DFT results

Formula & Symmetry & Method & Remark & Result \\
\hline
ordered K$_{1.5}$Na$_{0.5}$O & P$\bar{4}$m2, #115 & hybrid DFT (HSE06) & - & ρ$_{calc}$ 2.362 g/cm³; ⟨d$_{NN}$⟩ 2.686 Å; unit-cell parameter a 4.410 Å; lattice constant c 6.229 Å; mean distance d$_{avg}$ of the 8 nearest atoms from the O site 2.700 Å \\
MgInAlTe4 & I-4 & DD-RSH-CAM & - & calculated band gap 2.6 eV \\
K$_2$Ca$_2$PAs & P4mm, #99 & MACE-MPA-0+D3(BJ) (machine-learned potential) & without LO-TO splitting & highest Γ-point phonon frequency 247 cm⁻¹ \\
BaRhCoAs$_2$ & I$\bar{4}$m2, #119 & hybrid DFT (HSE06) & - & bulk modulus B 87 GPa \\